Calculated properties

Task: estimate the rev-vdW-DF2 result for VMo<sub>3</sub>Te<sub>2</sub>S<sub>6</sub> in Pm, no. 6 (-0.8% uniaxial strain along [100]).
Answer: density of states within about 0.4 eV of the Fermi energy 0.397 states/eV per atom

Q: What does r²SCAN give for Fe3TlTe3 in P63/m?
A: The density of states within about 0.4 eV of the Fermi energy is 0.644 states/eV per atom, the electron spin polarization in an energy window around E<sub>F</sub> is 3.80 % and the largest on-site spin moment is 2.463 Bohr magnetons.

Q: What does rev-vdW-DF2 give for Nb<sub>2</sub>CrCo<sub>3</sub> in P6<sub>3</sub>/mmc, no. 194?
A: The density of states within about 0.4 eV of the Fermi energy is 1.223 states/eV per atom.

Q: What does PBE+U give for VTa<sub>2</sub>NbO<sub>8</sub> in Pmmm, no. 47?
A: The density of states within about 0.4 eV of the Fermi energy is 0.313 states/eV per atom, the electron spin polarization in an energy window around E<sub>F</sub> is 9.58 % and the largest on-site spin moment is 1.873 Bohr magnetons.